Simulation summary

r2SCAN+rVV10 run on single-layer CuInP₂Se₆ with the CuInP₂S₆ structure, biaxial strain ε = -2%, uniform polarization switching, fixed cell (remark: not checked against measurements) finished: switching barrier = 59.25 meV per 10-atom cell